[r²SCAN+rVV10] clean W(110), band of the antisymmetric deformation of CH3 bonded to Si (2 modes per cell) at the reacting site after the step SiMe3(NMe2) → SiMe3* + NMe2*, cell area 1.1 nm² (remark: such values missed their lab check in r2SCAN+rVV10; the product may have lower forms): intensity-weighted band centre (harmonic) = 1433 cm^-1, harmonic band position after H → D exchange = 1036 cm^-1